Simulation summary

Mo3ReS8 (Pm), +0.8% (001) biaxial strain / PBE+D3(BJ) / electronic DOS in a window of about ±0.4 eV centered on the Fermi energy 0.252 states/eV per atom / strain energy per atom 1.460 meV per atom / avg. in-plane stress (+ = tension) 1.726 GPa